Calculated properties

According to r2SCAN+rVV10, wz-ZnO with a cation-site Mg concentration of 16.7% ((0001) film at +1% biaxial strain, one quasi-random Zn40Mg8O48 cell, single domain) (remark: this method missed its lab check) has a d33,eff of a clamped film along the film normal of 8.18 pm/V. According to DFT (r2SCAN), polar orthorhombic HfO₂ (space group 29) with cation-site Sr at 3.12% and compensating O vacancies on 1.56% of the O sublattice ((111) film at +2% biaxial strain, one quasi-random Hf31SrO63 cell, single domain, axis 1 the long one and 3 along the polarization as counted from fluorite) (remark: not checked against measurements) has a d33,eff of a clamped film along the film normal of -1.79 pm/V. According to DFT-LDA, wz-ZnO with a cation-site Ca concentration of 8.33% ((0001) film at +2% biaxial strain, one quasi-random Zn44Ca4O48 cell, single domain) (remark: the same calculation in r2SCAN+rVV10 missed its lab check) has a d33,eff of a clamped film along the film normal of 11.30 pm/V. At the r2SCAN+rVV10 level, polar orthorhombic (Pca21) Hf₀.₅Zr₀.₅O₂ with La on 12.5% of the cation sites and Nb on 12.5% of the cation sites (stress-free, one quasi-random Hf12Zr12La4Nb4O64 cell, single domain, axis 1 the long one and 3 along the polarization as counted from fluorite) (remark: not checked against measurements; linear only in small strains) shows a substrate-clamped piezoelectric response d33,f along c of -13.90 pm/V. According to r2SCAN+rVV10, wurtzite GaN with Lu on 33.3% of the cation sites ((0001) film at +3% biaxial strain, one quasi-random Ga32Lu16N48 cell, single domain) (remark: this method missed its lab check) has a d33,eff of a clamped film along the film normal of 13.27 pm/V. At the DFT-LDA level, polar orthorhombic Hf₀.₅Zr₀.₅O₂ (space group Pca2₁) ((001) film at -3% biaxial strain, one quasi-random Hf16Zr16O64 cell, single domain, axis 1 the long one and 3 along the polarization as counted from fluorite) (remark: not checked against measurements; functionals disagree widely) shows a d33,eff of a clamped film along the film normal of -1.65 pm/V. At the DFT-LDA level, polar orthorhombic HfO₂ (space group Pca2₁) ((111) film at +2% biaxial strain, single domain, axis 1 the long one and 3 along the polarization as counted from fluorite) (remark: not checked against measurements) shows a d33,eff of a clamped film along the film normal of -0.60 pm/V. According to r2SCAN+rVV10, polar orthorhombic (Pca21) HfO₂ with N on 3.12% of the anion sites and compensating vacancies on 1.56% of the O sites ((111) film at 0% biaxial strain, Hf32O61N2 cell, single domain, axis 1 the long one and 3 along the polarization as counted from fluorite) (remark: not checked against measurements) has a d33,eff of a clamped film along the film normal of -1.41 pm/V. According to DFT-LDA, polar orthorhombic (Pca21) ZrO2 with Y on 6.25% of the cation sites and compensating vacancies on 1.56% of the O sites ((001) film at -2% biaxial strain, one quasi-random Zr30Y2O63 cell, single domain, axis 1 the long one and 3 along the polarization as counted from fluorite) (remark: not checked against measurements; functionals disagree widely) has a d33,eff of a clamped film along the film normal of -2.81 pm/V. At the DFT (PBEsol) level, polar orthorhombic ZrO₂ (space group 29) with cation-site La at 6.25% and compensating O vacancies on 1.56% of the O sublattice ((001) film at -1% biaxial strain, one quasi-random Zr30La2O63 cell, single domain, axis 1 the long one and 3 along the polarization as counted from fluorite) (remark: not checked against measurements) shows a d33,eff of a clamped film along the film normal of -3.80 pm/V. According to r2SCAN+rVV10, polar orthorhombic ZrO₂ (space group 29) with cation-site Yb at 12.5% and compensating O vacancies on 3.12% of the O sublattice (stress-free, one quasi-random Zr28Yb4O62 cell, single domain, axis 1 the long one and 3 along the polarization as counted from fluorite) (remark: not checked against measurements; functionals disagree widely) has a substrate-clamped piezoelectric response d33,f along c of -2.79 pm/V. At the DFT (r2SCAN) level, polar orthorhombic Hf₀.₅Zr₀.₅O₂ (space group 29) with cation-site Be at 3.12% and compensating O vacancies on 1.56% of the O sublattice ((111) film at -2% biaxial strain, one quasi-random Zr16Hf15BeO63 cell, single domain, axis 1 the long one and 3 along the polarization as counted from fluorite) (remark: not checked against measurements) shows a d33,eff of a clamped film along the film normal of -3.83 pm/V. At the DFT-LDA level, wz-AlN with a cation-site Lu concentration of 16.7% ((0001) film at 0% biaxial strain, one quasi-random Al40Lu8N48 cell, single domain) (remark: the same calculation in r2SCAN+rVV10 missed its lab check) shows a d33,eff of a clamped film along the film normal of 7.25 pm/V. According to r2SCAN+rVV10, polar orthorhombic Hf₀.₅Zr₀.₅O₂ (space group 29) with cation-site Sr at 3.12% and compensating O vacancies on 1.56% of the O sublattice ((001) film at +2% biaxial strain, one quasi-random Zr16Hf15SrO63 cell, single domain, axis 1 the long one and 3 along the polarization as counted from fluorite) (remark: not checked against measurements) has a d33,eff of a clamped film along the film normal of -6.19 pm/V. According to r2SCAN+rVV10, wz-GaN with a cation-site B concentration of 16.7% ((0001) film at +1% biaxial strain, one quasi-random Ga40B8N48 cell, single domain) (remark: this method missed its lab check; linear only in small strains; functionals disagree widely) has a d33,eff of a clamped film along the film normal of -3.79 pm/V. At the DFT (PBEsol) level, polar orthorhombic (Pca21) HfO2 with Ca on 6.25% of the cation sites and compensating vacancies on 3.12% of the O sites ((001) film at 0% biaxial strain, one quasi-random Hf30Ca2O62 cell, single domain, axis 1 the long one and 3 along the polarization as counted from fluorite) (remark: not checked against measurements) shows a d33,eff of a clamped film along the film normal of -3.00 pm/V. According to DFT (r2SCAN), wurtzite AlN with In on 33.3% of the cation sites ((0001) film at -3% biaxial strain, one quasi-random Al32In16N48 cell, single domain) (remark: the same calculation in r2SCAN+rVV10 missed its lab check) has a d33,eff of a clamped film along the film normal of 2.03 pm/V. At the r2SCAN+rVV10 level, ZrO₂ (Pca2₁) doped with Ce at 6.25% of the cation sublattice ((001) film at +3% biaxial strain, one quasi-random Zr30Ce2O64 cell, single domain, axis 1 the long one and 3 along the polarization as counted from fluorite) (remark: not checked against measurements) shows a d33,eff of a clamped film along the film normal of -8.40 pm/V. At the r2SCAN+rVV10 level, wurtzite AlN with Sc on 25% of the cation sites ((0001) film at -1% biaxial strain, one quasi-random Al36Sc12N48 cell, single domain) (remark: not checked against measurements) shows a d33,eff of a clamped film along the film normal of 7.10 pm/V. At the DFT-LDA level, polar o-phase (Pca21) HfO₂ containing uncompensated O vacancies at a site concentration of 1.56% ((111) film at 0% biaxial strain, Hf32O63 cell, single domain, axis 1 the long one and 3 along the polarization as counted from fluorite) (remark: not checked against measurements) shows a d33,eff of a clamped film along the film normal of -1.36 pm/V. At the DFT (r2SCAN) level, HfO₂ in the polar orthorhombic Pca2_1 structure with Al replacing 6.25% and Si replacing 3.12% of the cations, charge-balanced by vacancies on 1.56% of the O sites (stress-free, one quasi-random Hf29Al2SiO63 cell, single domain, axis 1 the long one and 3 along the polarization as counted from fluorite) (remark: not checked against measurements) shows a substrate-clamped piezoelectric response d33,f along c of -4.60 pm/V. At the DFT-LDA level, polar orthorhombic Hf₀.₅Zr₀.₅O₂ (space group 29) with cation-site Sc at 6.25% and compensating O vacancies on 1.56% of the O sublattice ((001) film at -3% biaxial strain, one quasi-random Hf15Zr15Sc2O63 cell, single domain, axis 1 the long one and 3 along the polarization as counted from fluorite) (remark: not checked against measurements; functionals disagree widely) shows a d33,eff of a clamped film along the film normal of -1.10 pm/V. At the DFT-LDA level, polar orthorhombic (Pca21) Hf0.5Zr0.5O2 with La on 12.5% of the cation sites and compensating vacancies on 3.12% of the O sites ((111) film at +2% biaxial strain, one quasi-random Hf14Zr14La4O62 cell, single domain, axis 1 the long one and 3 along the polarization as counted from fluorite) (remark: not checked against measurements; the polar phase is strongly distorted) shows a d33,eff of a clamped film along the film normal of 1.10 pm/V. According to DFT (r2SCAN), wurtzite AlN alloyed with Zn and Zr at 16.7% and 16.7% of the cation sites, respectively ((0001) film at -3% biaxial strain, one quasi-random Al32Zn8Zr8N48 cell, single domain) (remark: the same calculation in r2SCAN+rVV10 missed its lab check) has a d33,eff of a clamped film along the film normal of 4.00 pm/V.